Computed values

| Compound | Case | Method | Q_Bader(Ba), mean [e] | Q_Bader(Zr), mean [e] | Q_Bader(Mo), mean [e] | Q_Bader(O), mean [e] |
|---|---|---|---|---|---|---|
| ZrO2, tetragonal, S.G. P42/nmc, cation sites 3.12% Ba and 3.12% Mo | 0 GPa, Zr30BaMoO64 quasirandom supercell, single configuration | r2SCAN+rVV10 | 1.53 | 2.69 | 2.80 | -1.33 |